With r2SCAN+rVV10, we obtain for Bi10Se3 in R-3m a free path beyond which half of the heat is carried at 300 K by the Boltzmann equation in r2SCAN of 13.8 nm and a share of the heat-carrying phonons' scattering that is by four-phonon collisions at 300 K by the Boltzmann equation in r2SCAN of 21.8 %.
Calculations on BaCaFeN2 in C2/m with r2SCAN yield a free path beyond which half of the heat is carried at 300 K by the Boltzmann equation in r2SCAN of 61.2 nm and a share of the heat-carrying phonons' scattering that is by four-phonon collisions at 300 K by the Boltzmann equation in r2SCAN of 4.0 %.
With r2SCAN+rVV10, we obtain for Pt2Se3 in R-3m a free path beyond which half of the heat is carried at 300 K by the Boltzmann equation in r2SCAN of 80.5 nm.
With r2SCAN+rVV10, we obtain for Si2Se in Cmcm a free path beyond which half of the heat is carried at 300 K by the Boltzmann equation in r2SCAN of 50.3 nm and a share of the heat-carrying phonons' scattering that is by four-phonon collisions at 300 K by the Boltzmann equation in r2SCAN of 13.5 %.
With r2SCAN, we obtain for Ti2VO5 in C2/c a free path beyond which half of the heat is carried at 300 K by the Boltzmann equation in r2SCAN of 57.5 nm and a share of the heat-carrying phonons' scattering that is by four-phonon collisions at 300 K by the Boltzmann equation in r2SCAN of 4.5 %.
Calculations on HfPS in Immm with r2SCAN yield a free path beyond which half of the heat is carried at 300 K by the Boltzmann equation in r2SCAN of 73.0 nm and a share of the heat-carrying phonons' scattering that is by four-phonon collisions at 300 K by the Boltzmann equation in r2SCAN of 4.3 %.
Calculations on Ag3FeV2O8 in C2/c with r2SCAN yield a free path beyond which half of the heat is carried at 300 K by the Boltzmann equation in r2SCAN of 1.5 nm and a share of the heat-carrying phonons' scattering that is by four-phonon collisions at 300 K by the Boltzmann equation in r2SCAN of 12.7 %.
With r2SCAN, we obtain for MgV2O5 in Cmcm a free path beyond which half of the heat is carried at 300 K by the Boltzmann equation in r2SCAN of 28.8 nm and a share of the heat-carrying phonons' scattering that is by four-phonon collisions at 300 K by the Boltzmann equation in r2SCAN of 20.7 %.
Calculations on CuSn2As3 in Cc with r2SCAN+rVV10 yield a free path beyond which half of the heat is carried at 300 K by the Boltzmann equation in r2SCAN of 177.9 nm and a share of the heat-carrying phonons' scattering that is by four-phonon collisions at 300 K by the Boltzmann equation in r2SCAN of 11.5 %.
With r2SCAN, we obtain for AgZnMn4Se8 in F-43m a free path beyond which half of the heat is carried at 300 K by the Boltzmann equation in r2SCAN of 50.6 nm and a share of the heat-carrying phonons' scattering that is by four-phonon collisions at 300 K by the Boltzmann equation in r2SCAN of 9.3 %.
Calculations on BiSb in R3m with r2SCAN+rVV10 yield a free path beyond which half of the heat is carried at 300 K by the Boltzmann equation in r2SCAN of 30.1 nm and a share of the heat-carrying phonons' scattering that is by four-phonon collisions at 300 K by the Boltzmann equation in r2SCAN of 32.7 %.
With r2SCAN, we obtain for RaSi6N8 in Imm2 a free path beyond which half of the heat is carried at 300 K by the Boltzmann equation in r2SCAN of 49.2 nm, a mean lattice thermal conductivity with one isotope of each element at 300 K by the Boltzmann equation in r2SCAN of 26.74 W/(m K) and a share of the heat-carrying phonons' scattering that is by four-phonon collisions at 300 K by the Boltzmann equation in r2SCAN of 7.4 %.
Calculations on Cu2BeGeSe4 in I-42m with r2SCAN yield a free path beyond which half of the heat is carried at 300 K by the Boltzmann equation in r2SCAN of 153.4 nm and a share of the heat-carrying phonons' scattering that is by four-phonon collisions at 300 K by the Boltzmann equation in r2SCAN of 12.8 %.
With r2SCAN, we obtain for Y3InN2 in P6_3/mmc a free path beyond which half of the heat is carried at 300 K by the Boltzmann equation in r2SCAN of 15.0 nm and a share of the heat-carrying phonons' scattering that is by four-phonon collisions at 300 K by the Boltzmann equation in r2SCAN of 9.2 %.
With r2SCAN, we obtain for Ba3Nb4O12 in Im-3m a free path beyond which half of the heat is carried at 300 K by the Boltzmann equation in r2SCAN of 28.1 nm and a share of the heat-carrying phonons' scattering that is by four-phonon collisions at 300 K by the Boltzmann equation in r2SCAN of 3.6 %.
Calculations on FeSb4 in C2/m with r2SCAN yield a free path beyond which half of the heat is carried at 300 K by the Boltzmann equation in r2SCAN of 68.9 nm and a share of the heat-carrying phonons' scattering that is by four-phonon collisions at 300 K by the Boltzmann equation in r2SCAN of 6.8 %.
Calculations on AgCuHgSnTe4 in I-4 with r2SCAN+rVV10 yield a free path beyond which half of the heat is carried at 300 K by the Boltzmann equation in r2SCAN of 90.8 nm and a share of the heat-carrying phonons' scattering that is by four-phonon collisions at 300 K by the Boltzmann equation in r2SCAN of 26.7 %.
Calculations on Ca2ZnTe2S in Cmc2_1 with r2SCAN yield a free path beyond which half of the heat is carried at 300 K by the Boltzmann equation in r2SCAN of 36.6 nm, a mean lattice thermal conductivity with one isotope of each element at 300 K by the Boltzmann equation in r2SCAN of 2.84 W/(m K) and a share of the heat-carrying phonons' scattering that is by four-phonon collisions at 300 K by the Boltzmann equation in r2SCAN of 8.8 %.
Calculations on thiospinel MnSc2S4 with r2SCAN yield a free path beyond which half of the heat is carried at 300 K by the Boltzmann equation in r2SCAN of 120.6 nm and a share of the heat-carrying phonons' scattering that is by four-phonon collisions at 300 K by the Boltzmann equation in r2SCAN of 6.0 %.
Calculations on BeCdPb2As4 in I-42m with r2SCAN+rVV10 yield a free path beyond which half of the heat is carried at 300 K by the Boltzmann equation in r2SCAN of 175.8 nm, a share of the heat-carrying phonons' scattering that is by four-phonon collisions at 300 K by the Boltzmann equation in r2SCAN of 15.8 % and a rise in the lattice thermal conductivity in r2SCAN with dispersion forces at 300 K with one isotope of each element of 0.9 %.
Calculations on strontium metatantalate in Pnma with r2SCAN yield a free path beyond which half of the heat is carried at 300 K by the Boltzmann equation in r2SCAN of 18.5 nm, a mean lattice thermal conductivity with one isotope of each element at 300 K by the Boltzmann equation in r2SCAN of 5.16 W/(m K) and a share of the heat-carrying phonons' scattering that is by four-phonon collisions at 300 K by the Boltzmann equation in r2SCAN of 5.4 %.
Calculations on ordered Hg0.5Zn0.5Te0.5S0.5 in R3m with r2SCAN+rVV10 yield a free path beyond which half of the heat is carried at 300 K by the Boltzmann equation in r2SCAN of 16.5 nm and a share of the heat-carrying phonons' scattering that is by four-phonon collisions at 300 K by the Boltzmann equation in r2SCAN of 38.1 %.
Calculations on Sn5Se7 in C2/m with r2SCAN yield a free path beyond which half of the heat is carried at 300 K by the Boltzmann equation in r2SCAN of 5.8 nm, a share of the heat-carrying phonons' scattering that is by four-phonon collisions at 300 K by the Boltzmann equation in r2SCAN of 10.8 % and a rise in the lattice thermal conductivity in r2SCAN at 300 K with one isotope of each element of 0.6 %.
With r2SCAN, we obtain for Sr3P14 in P2_1/c a free path beyond which half of the heat is carried at 300 K by the Boltzmann equation in r2SCAN of 5.6 nm and a share of the heat-carrying phonons' scattering that is by four-phonon collisions at 300 K by the Boltzmann equation in r2SCAN of 13.0 %.
Calculations on cuspidine-type Gd4Ga2O9 with r2SCAN yield a free path beyond which half of the heat is carried at 300 K by the Boltzmann equation in r2SCAN of 54.2 nm and a share of the heat-carrying phonons' scattering that is by four-phonon collisions at 300 K by the Boltzmann equation in r2SCAN of 7.0 %.
With r2SCAN, we obtain for PbCu2CdSeS3 in Cm a free path beyond which half of the heat is carried at 300 K by the Boltzmann equation in r2SCAN of 88.9 nm and a share of the heat-carrying phonons' scattering that is by four-phonon collisions at 300 K by the Boltzmann equation in r2SCAN of 16.5 %.
Calculations on laihunite (Fe3Si2O8) with r2SCAN yield a free path beyond which half of the heat is carried at 300 K by the Boltzmann equation in r2SCAN of 37.6 nm and a share of the heat-carrying phonons' scattering that is by four-phonon collisions at 300 K by the Boltzmann equation in r2SCAN of 4.3 %.
Calculations on CdAlON in Pmc2_1 with r2SCAN yield a free path beyond which half of the heat is carried at 300 K by the Boltzmann equation in r2SCAN of 128.5 nm and a share of the heat-carrying phonons' scattering that is by four-phonon collisions at 300 K by the Boltzmann equation in r2SCAN of 9.0 %.
With r2SCAN, we obtain for barium hexagallate in P6_3mc a free path beyond which half of the heat is carried at 300 K by the Boltzmann equation in r2SCAN of 19.9 nm and a share of the heat-carrying phonons' scattering that is by four-phonon collisions at 300 K by the Boltzmann equation in r2SCAN of 4.8 %.
Calculations on InAl11O17 in P6_3/mmc with r2SCAN yield a free path beyond which half of the heat is carried at 300 K by the Boltzmann equation in r2SCAN of 16.3 nm and a share of the heat-carrying phonons' scattering that is by four-phonon collisions at 300 K by the Boltzmann equation in r2SCAN of 12.0 %.
With r2SCAN, we obtain for Cs2TcF6 in P-3m1 a free path beyond which half of the heat is carried at 300 K by the Boltzmann equation in r2SCAN of 5.7 nm and a share of the heat-carrying phonons' scattering that is by four-phonon collisions at 300 K by the Boltzmann equation in r2SCAN of 29.8 %.
With r2SCAN, we obtain for Li2MnV(PO4)2 in P2_1/m a free path beyond which half of the heat is carried at 300 K by the Boltzmann equation in r2SCAN of 13.4 nm and a share of the heat-carrying phonons' scattering that is by four-phonon collisions at 300 K by the Boltzmann equation in r2SCAN of 14.1 %.